First-principles data

TaS$_{2}$H (R3m), P-for-S substitution (site 1 of 2), substitution level 1/14 | mBEEF | net spin moment of the cell 1 μB | largest spin moment on one atom 0.263 μB
In$_{3}$Tl$_{3}$Au$_{6}$Ba$_{2}$ (Pm) | DFT-PBEsol (remark: doubtful: the differences between the cells may be largely numerical noise or rounding) | shear modulus (Hill average) 22.79 GPa | Young's modulus (Hill average) 61.18 GPa
Cu$_{4}$Ni$_{2}$Pt (R3m) | DFT-PBEsol | density of states within about 0.4 eV of the Fermi level 0.828 states/eV per atom | largest spin moment on one atom 0.173 μB
Am$_{2}$AsP (P4/mmm) | PBEsol+SOC | net moment 2.82 μB/atom
In$_{5}$Zn$_{2}$Zr$_{4}$ (P2/m) | HSE12s | density of states within about 0.4 eV of the Fermi level 0.319 states/eV per atom
MoW$_{3}$Se$_{3}$Te$_{5}$ (Cm), Nb-for-W substitution (site 2 of 3), substitution level 1/6 | hybrid DFT (HSE06) (remark: doubtful) | net spin moment of the cell 0.000 μB | largest spin moment on one atom 0.000 μB
SnGe2Te3 (P21/m) | DFT-PBEsol | mean distance from Te to its 3 nearest neighbours 2.824 Å
ZnSiO$_{3}$ (Ibam), Mo-for-Si substitution, substitution level 1/8 | DFT-PBEsol | net spin moment of the cell 2 μB | largest spin moment on one atom 0.961 μB
(11-20)-oriented BiCuAuIn surface (P3m1), t$_{film}$ = 6.5 Å | r2SCAN+SOC (remark: doubtful: it includes the strain energy of another functional's geometry) | surface energy 0.66 J/m2
Zn$_{13}$Al$_{2}$Cd$_{9}$O$_{24}$ (P3), distant dopant pair | PET-OMat-S (machine-learned potential) (remark: doubtful: the cells may differ in a second way, such as a distortion that only some of them made, so their differences needn't come from the stated change) | interaction energy of the pair (negative for attraction) 0.731 eV
(1 0 1)-oriented Sr$_{4}$Ba$_{3}$ surface (I4/mmm), t$_{film}$ = 9.5 Å | r2SCAN+D4 | theoretical band gap 0.00 eV
HfZrTiPd2Ni2As4 (Pm), neutral As vacancy (7-fold site), 44-atom cell | r2SCAN+SOC | theoretical gap between filled and empty levels 0.000 eV
Pb$_{4}$SSe$_{3}$ (Pmm2) | rVV10 | theoretical widest gap near the Fermi level 0.321 eV | theoretical gap between filled and empty levels 0.321 eV
CsCl-type CoSi (Pm-3m), Cd substituting for Co, 1 in 16 | r2SCAN+rVV10 | density of states within about 0.4 eV of the Fermi level 0.505 states/eV per atom | spin polarisation near the Fermi level -55.89 % | net spin moment of the cell 12.05 μB | largest spin moment on one atom 0.940 μB
Sn$_{4}$InPd$_{3}$Sr$_{2}$ (P-4m2), neutral vacant Sn site (site 1 of 3), calculated in a cell of 30 atoms | DFT (r2SCAN) | mean outward shift of the defect site's first shell of neighbours 0.012 Å | largest shift of a host atom 0.137 Å
VSn2NbS8 (P2/m), Cl substituting for S (site 2 of 4), 1 in 16 | DFT (LDA) | density of states within about 0.4 eV of the Fermi level 0.363 states/eV per atom | spin polarisation near the Fermi level 38.02 % | net spin moment of the cell 4.256 μB | largest spin moment on one atom 1.572 μB
BaMg2PtAu (I4mm), (100) surface, 6.6 Å film | DFT-PBEsol (remark: doubtful) | work function 3.38 eV
V2CoGa (P4/mmm) | SOGGA11 | density of states within about 0.4 eV of the Fermi level 1.229 states/eV per atom
BaSrFe2O6 (P4/mmm), neutral Sr vacancy, 40-atom cell, from the pure elements | AM05 (remark: doubtful: it includes the strain energy of another functional's geometry) | defect formation energy 8.92 eV
ZrHf$_{3}$S$_{2}$Se$_{6}$ (Cm), neutral vacant S site (next to 2 Hf and 1 Zr), calculated in a cell of 36 atoms | rVV10 (remark: doubtful: it relaxed to a cell whose proportions differ from the given one's by over 8%) | theoretical widest gap near the Fermi level 0.834 eV | theoretical gap between filled and empty levels 0.000 eV
Hf2VMo3Si3 (Amm2) | DFT-PBEsol | density of states within about 0.4 eV of the Fermi level 0.797 states/eV per atom | energy of mixing from HfMoSi and VMoSi in the P-62m structure 24.64 meV/atom
(0001)-oriented Ni$_{2}$Fe$_{2}$Mn surface (R-3m), t$_{film}$ = 4.0 Å | BEEF-vdW (remark: doubtful: it includes the strain energy of another functional's geometry) | surface energy 2.04 J/m2
ScLuCF$_{2}$ (C2/m) | BEEF-vdW (remark: doubtful) | hole mass (harmonic mean over directions) 1.026 m_e
Al$_{3}$InSc$_{4}$N$_{8}$ (R3m) | MACE-MPA-0 (machine-learned potential) | energy of formation -1.34 eV/atom
(0 1 0)-oriented GaCdCuS$_{3}$ surface (Cm), t$_{film}$ = 7.7 Å | WC | theoretical smallest direct gap 1.256 eV
MnHgF$_{6}$ (R-3), neutral F self-interstitial, calculated in a cell of 32 atoms | DD-r2SCANH | theoretical gap between filled and empty levels 4.985 eV | net spin moment of the cell 13 μB | largest spin moment on one atom 2.705 μB
Ga6AlAs5Sb2 (P1), Si substituting for Sb (next to 3 Al and 1 Ga), 1 in 6 | hybrid DFT (HSE06) | theoretical widest gap near the Fermi level 0.373 eV | theoretical gap between filled and empty levels 0.000 eV
Ti3Mo2Zn (P4/mmm) | PET-OMat-S (machine-learned potential) | lowest optical phonon at the zone centre (negative if imaginary) 42.22 cm⁻¹
CuLa$_{4}$Mg (P4/mmm), Au-for-Mg substitution, Au doping level: 25% | hybrid DFT (HSE06) | density of states within about 0.4 eV of the Fermi level 0.922 states/eV per atom
SnPb$_{4}$S$_{2}$Se$_{3}$ (R3m) | hybrid DFT (HSE06) | theoretical widest gap near the Fermi level 0.555 eV | theoretical gap between filled and empty levels 0.555 eV
RuZr$_{6}$Te$_{2}$ (P31m), I-for-Te substitution, substitution level 1/6 | DFT (r2SCAN) | density of states within about 0.4 eV of the Fermi level 0.733 states/eV per atom
Cu3Au-type SnNi$_{3}$ | HISS | density of states within about 0.4 eV of the Fermi level 0.438 states/eV per atom